MACE-MPA-0 (machine-learned potential) gives TaNbMo3 (space group R3m) a shear modulus (Hill average) of 97.88 GPa, a Young's modulus (Hill average) of 263.4 GPa, an elastic constant C11 of 407.3 GPa, an elastic constant C12 of 209.6 GPa, an elastic constant C13 of 237.1 GPa and an elastic constant C33 of 374.3 GPa.